{"formula": "copper diselenide", "case": "(10-10) slab, thickness ≈ 10 Å", "xc": "PBEsol", "density of states within about 0.2 eV of the Fermi level [states/eV per atom]": 0.547}
{"formula": "CaNiSi2", "case": "(11-20) slab, roughly 8 angstroms thick, using the ordered phase's crystallographic axes, outermost calcium atoms replaced by strontium", "xc": "HSE06", "density of states within about 0.2 eV of the Fermi level [states/eV per atom]": 0.294}